Computed values

* MgIr4Al3 (Im-3m): r²SCAN density 13.30 g/cm³, energy above competing phases 8 meV/atom, states at Fermi level 0.13 per eV per atom
* As2CsF7 (C2): r2SCAN, at 0 K, by one route spontaneous polarisation 31.2 μC/cm²
* Ag2CdY2 (I4/mmm): GGA-PBE formation energy -0.4 eV per atom
* KLiO (P63/mmc): HSE calculated band gap 4.2 eV
* O6Ti2Zr (Imma): r2SCAN, of the electrons alone, at long wavelengths refractive index 2.430, birefringence 0.204
* Ga2InSe3 (Cm): HSE calculated band gap 1.5 eV
* C4CsCuO4 (Cm): HSE06, on the structure from r2SCAN, of the electrons alone, at long wavelengths birefringence in HSE06 0.330, refractive index in HSE06 1.647
* AsH2LaNi (P-6m2): r²SCAN phonon-limited resistivity at 300 K along the best direction in r2SCAN 32.75 μΩ cm, ratio of the highest to the lowest resistivity by direction in r2SCAN 1.27, phonon-limited resistivity at 77 K by Ziman's formula in r2SCAN 6.89 μΩ cm, rise of the phonon-limited resistivity with temperature at 300 K 0.39 % per K, Drude lifetime of the electrons at 300 K in r2SCAN 22.7 fs, plasma energy in r2SCAN 2.38 eV
* Mo2NaS4 (C2/m): r2SCAN, from the optical spectrum plasma energy of the free electrons 1.65 eV
* C4N4PtZn (P42/mcm): the Bethe-Salpeter equation (on r2SCAN's bands) binding energy of the lowest singlet exciton by the Bethe-Salpeter equation 2.164 eV, height of the first bright exciton above the lowest singlet 0.000 meV, separation of the lowest singlet from the first that isn't dark 0.000 meV, total oscillator strength of the first bright exciton 0.81 per nm³, best-polarised oscillator strength of the first bright exciton 1.2 per nm³, height of the lowest singlet exciton above the lowest triplet 726.6 meV
* ScAl3O3N2 (P63/mmc), temperature: 300, grain: 20: Boltzmann equation in r2SCAN mean lattice thermal conductivity at 300 K by the Boltzmann equation in r2SCAN 28.95 W/(m K), lattice thermal conductivity in its worst direction at 300 K by the Boltzmann equation in r2SCAN 25.48 W/(m K), ratio of the best direction's lattice thermal conductivity to the worst's at 300 K by the Boltzmann equation in r2SCAN 1.20, mean width of the phonons, as a share of their frequency, at 300 K by the Boltzmann equation in r2SCAN 1.3 %, share of the lattice thermal conductivity that is tunnelling between modes at 300 K by the Boltzmann equation in r2SCAN 2 %, lattice thermal conductivity in r2SCAN at 300 K in grains of 20 nm 9.8 W/(m K)
* AcCl4F2La (P-6m2): r2SCAN+rVV10 volume 25 Å³ per atom
* Cl6Te3Zr (P2): HSE06 with spin-orbit coupling share of the conduction edge's spins on one axis in HSE06 74 %, spin splitting at the conduction edge in HSE06 84 meV, band gap with spin-orbit coupling in HSE06 1.83 eV, share of the valence edge's spins on one axis in HSE06 91 %, spin splitting at the valence edge in HSE06 82 meV, linear coefficient of the conduction edge's spin splitting in HSE06 0.49 eV Å
* P2TaTiZr2 (Immm): r²SCAN volume 17 Å³ per atom
* In4SSeTe4 (Pc): r2SCAN+rVV10, averaged at 300 K mean hole mass 0.73 mₑ
* LaN5Si3 (P212121): Boltzmann equation in r2SCAN share of the lattice thermal conductivity that is tunnelling between modes at 300 K by the Boltzmann equation in r2SCAN 7 %, mean lattice thermal conductivity in r2SCAN at 300 K 7.81 W/(m K), mean width of the phonons, as a share of their frequency, at 300 K by the Boltzmann equation in r2SCAN 0.9 % [measured: thermal conductivity 4.1 W/(m K) (ceramic)]
* rhombohedral O3PbZr (R3m): DFT-LDA net magnetic moment 0.0 μB per atom
* GeNa2Se3 (P21/c): r2SCAN+rVV10 volume 26 Å³ per atom
* Al(HF2)F2 (Cccm): HSE calculated least direct gap 10.24 eV
* Cl3Li2Na (Cmc21): TASK calculated excess of the least direct gap over the band gap in TASK 0.00 eV
* Li6BAs3 (R-3c): r2SCAN+D4 net magnetic moment 0.0 μB per atom
* BaCaNb4O8 (Pma2): r²SCAN volume 13 Å³ per atom
* HfO4Zr (P-4m2): r²SCAN highest vibration at Γ, without the longitudinal shift 660 cm⁻¹, strongest Raman line between 120 and 400 cm⁻¹ 307 cm⁻¹, scattering efficiency of the strongest Raman line between 120 and 400 cm⁻¹ 296.4 10⁻⁹ per cm and steradian, scattering efficiency of all the Raman lines between 120 and 400 cm⁻¹, longitudinal ones aside 368.5 10⁻⁹ per cm and steradian, share of the strongest Raman line between 120 and 400 cm⁻¹ in the spectrum's area 53 %
* Nb2Te (P4/mmm): r2SCAN+D4 density 7.91 g/cm³, states at Fermi level 0.788 per eV per atom